First-principles data

rev-vdW-DF2 run on NaScIn2Cl6 (R3, rhombohedral) (remark: doubtful) finished: hole conductivity effective mass (directional harmonic mean) = 1.118 m₀
GGA-PBEsol run on ordered Sc0.75Al0.25N (I4/mmm, tetragonal), at a pressure of 10 GPa finished: calculated energy band gap = 0.16 eV